DFT results

Compound	Functional	Remark	Formation energy relative to Mo(s), HBr(g), NH3(g) and H2(g) [eV]
Mo(NH)Br3/β-Mo2N(001) (mixed Mo/N termination)	r2SCAN+rVV10//rev-vdW-DF2	the same calculation in rev-vdW-DF2 missed its lab check; the program warned about an electronic state	-6.21